Calculated properties

ScRuGa5 [P4/mmm] by r²SCAN -> plasma frequency 4.92 eV, rms Fermi velocity 6.95 ×10⁵ m/s, resistivity times mean free path 14.5 ×10⁻¹⁶ Ω m², lowest plasma frequency 4.65 eV, highest plasma frequency 5.05 eV, resistivity times mean free path along best axis 13.4 ×10⁻¹⁶ Ω m²
CaZn3In [Cmme] by r²SCAN -> plasma frequency 6.00 eV, rms Fermi velocity 8.70 ×10⁵ m/s, resistivity times mean free path 12.5 ×10⁻¹⁶ Ω m², lowest plasma frequency 5.90 eV, highest plasma frequency 6.11 eV, resistivity times mean free path along best axis 12.0 ×10⁻¹⁶ Ω m²
CuSc6S4 [Cmcm] by r²SCAN -> plasma frequency 2.49 eV, rms Fermi velocity 2.96 ×10⁵ m/s, resistivity times mean free path 25.6 ×10⁻¹⁶ Ω m², lowest plasma frequency 1.88 eV, highest plasma frequency 2.99 eV, resistivity times mean free path along best axis 18.9 ×10⁻¹⁶ Ω m²
MgGeP [P-3m1] by r²SCAN -> plasma frequency 0.88 eV, rms Fermi velocity 3.35 ×10⁵ m/s, resistivity times mean free path 261 ×10⁻¹⁶ Ω m², lowest plasma frequency 0.61 eV, highest plasma frequency 0.98 eV, resistivity times mean free path along best axis 241 ×10⁻¹⁶ Ω m²
Ag7In2Ga2 [C2/m] by r²SCAN -> plasma frequency 5.94 eV, rms Fermi velocity 9.90 ×10⁵ m/s, resistivity times mean free path 14.3 ×10⁻¹⁶ Ω m², lowest plasma frequency 5.40 eV, highest plasma frequency 6.72 eV, resistivity times mean free path along best axis 11.6 ×10⁻¹⁶ Ω m²
Mg3AgBi [P21/m] by r²SCAN -> plasma frequency 4.75 eV, rms Fermi velocity 7.89 ×10⁵ m/s, resistivity times mean free path 18.0 ×10⁻¹⁶ Ω m², lowest plasma frequency 3.88 eV, highest plasma frequency 5.37 eV, resistivity times mean free path along best axis 14.6 ×10⁻¹⁶ Ω m²
Mn4Ni15Si [P4/mmm] by r²SCAN -> plasma frequency 4.30 eV, rms Fermi velocity 4.16 ×10⁵ m/s, resistivity times mean free path 13.2 ×10⁻¹⁶ Ω m², lowest plasma frequency 3.82 eV, highest plasma frequency 4.52 eV, resistivity times mean free path along best axis 11.3 ×10⁻¹⁶ Ω m²
Nb2MnIr5 [Amm2] by r²SCAN -> plasma frequency 2.79 eV, rms Fermi velocity 3.44 ×10⁵ m/s, resistivity times mean free path 23.4 ×10⁻¹⁶ Ω m², lowest plasma frequency 2.08 eV, highest plasma frequency 3.16 eV, resistivity times mean free path along best axis 17.5 ×10⁻¹⁶ Ω m²
MnNi12Sn3 [P4/mmm] by r²SCAN -> plasma frequency 2.71 eV, rms Fermi velocity 2.23 ×10⁵ m/s, resistivity times mean free path 19.5 ×10⁻¹⁶ Ω m², lowest plasma frequency 2.26 eV, highest plasma frequency 2.91 eV, resistivity times mean free path along best axis 17.1 ×10⁻¹⁶ Ω m²
Fe2Pt9Ag [P4/mmm] by r²SCAN -> plasma frequency 5.14 eV, rms Fermi velocity 4.60 ×10⁵ m/s, resistivity times mean free path 10.1 ×10⁻¹⁶ Ω m², lowest plasma frequency 4.69 eV, highest plasma frequency 5.34 eV, resistivity times mean free path along best axis 9.16 ×10⁻¹⁶ Ω m²
LaAuIn [P-62m] by r²SCAN -> plasma frequency 2.76 eV, rms Fermi velocity 4.14 ×10⁵ m/s, resistivity times mean free path 27.7 ×10⁻¹⁶ Ω m², lowest plasma frequency 2.11 eV, highest plasma frequency 3.73 eV, resistivity times mean free path along best axis 15.9 ×10⁻¹⁶ Ω m²
Ni2IrCu2Zn2 [C2/m] by r²SCAN -> plasma frequency 4.20 eV, rms Fermi velocity 4.19 ×10⁵ m/s, resistivity times mean free path 13.1 ×10⁻¹⁶ Ω m², lowest plasma frequency 3.31 eV, highest plasma frequency 4.80 eV, resistivity times mean free path along best axis 10.9 ×10⁻¹⁶ Ω m²
Sc2Au8Al [Immm] by r²SCAN -> plasma frequency 4.54 eV, rms Fermi velocity 7.27 ×10⁵ m/s, resistivity times mean free path 18.4 ×10⁻¹⁶ Ω m², lowest plasma frequency 2.87 eV, highest plasma frequency 5.28 eV, resistivity times mean free path along best axis 13.6 ×10⁻¹⁶ Ω m²
HfPdCu4 [F-43m] by r²SCAN -> plasma frequency 3.08 eV, rms Fermi velocity 3.92 ×10⁵ m/s, resistivity times mean free path 23.3 ×10⁻¹⁶ Ω m²
BaSrCa2Rh [P4/mmm] by r²SCAN -> plasma frequency 2.69 eV, rms Fermi velocity 4.04 ×10⁵ m/s, resistivity times mean free path 30.2 ×10⁻¹⁶ Ω m², spin polarisation of current -8 %
VFe3Al2 [Cmmm] by r²SCAN -> plasma frequency 1.82 eV, rms Fermi velocity 1.56 ×10⁵ m/s, resistivity times mean free path 26.4 ×10⁻¹⁶ Ω m², lowest plasma frequency 1.05 eV, highest plasma frequency 2.13 eV, resistivity times mean free path along best axis 20.4 ×10⁻¹⁶ Ω m²
Rh2Se [Cmcm] by r2SCAN+rVV10 -> plasma frequency 2.75 eV, rms Fermi velocity 3.44 ×10⁵ m/s, resistivity times mean free path 26.4 ×10⁻¹⁶ Ω m², lowest plasma frequency 0.80 eV, highest plasma frequency 3.63 eV, resistivity times mean free path along best axis 16.3 ×10⁻¹⁶ Ω m²
VMo3Rh6 [P21/m] by r²SCAN -> plasma frequency 3.24 eV, rms Fermi velocity 2.92 ×10⁵ m/s, resistivity times mean free path 15.5 ×10⁻¹⁶ Ω m², lowest plasma frequency 2.53 eV, highest plasma frequency 3.71 eV, resistivity times mean free path along best axis 11.7 ×10⁻¹⁶ Ω m²
Mg5Al [P1] by r²SCAN -> plasma frequency 6.84 eV, rms Fermi velocity 10.0 ×10⁵ m/s, resistivity times mean free path 11.3 ×10⁻¹⁶ Ω m², lowest plasma frequency 6.49 eV, highest plasma frequency 7.24 eV, resistivity times mean free path along best axis 10.2 ×10⁻¹⁶ Ω m²
La6Co2Zn [Immm] by r²SCAN -> plasma frequency 1.95 eV, rms Fermi velocity 2.15 ×10⁵ m/s, resistivity times mean free path 30.8 ×10⁻¹⁶ Ω m², lowest plasma frequency 1.79 eV, highest plasma frequency 2.10 eV, resistivity times mean free path along best axis 26.9 ×10⁻¹⁶ Ω m²
Sr3Au4In [Immm] by r²SCAN -> plasma frequency 4.52 eV, rms Fermi velocity 6.87 ×10⁵ m/s, resistivity times mean free path 18.2 ×10⁻¹⁶ Ω m², lowest plasma frequency 2.73 eV, highest plasma frequency 6.49 eV, resistivity times mean free path along best axis 9.52 ×10⁻¹⁶ Ω m²
Mn2CoB2 [P4/mbm] by r²SCAN -> plasma frequency 3.19 eV, rms Fermi velocity 3.20 ×10⁵ m/s, resistivity times mean free path 17.2 ×10⁻¹⁶ Ω m², lowest plasma frequency 3.14 eV, highest plasma frequency 3.21 eV, resistivity times mean free path along best axis 16.9 ×10⁻¹⁶ Ω m²
MgPtIn [P-62m] by r²SCAN -> plasma frequency 5.76 eV, rms Fermi velocity 8.92 ×10⁵ m/s, resistivity times mean free path 13.9 ×10⁻¹⁶ Ω m², lowest plasma frequency 4.87 eV, highest plasma frequency 6.16 eV, resistivity times mean free path along best axis 12.7 ×10⁻¹⁶ Ω m²
Sc5Au3 [P63/mcm] by r²SCAN -> plasma frequency 1.75 eV, rms Fermi velocity 1.31 ×10⁵ m/s, resistivity times mean free path 23.0 ×10⁻¹⁶ Ω m², lowest plasma frequency 1.70 eV, highest plasma frequency 1.86 eV, resistivity times mean free path along best axis 19.8 ×10⁻¹⁶ Ω m²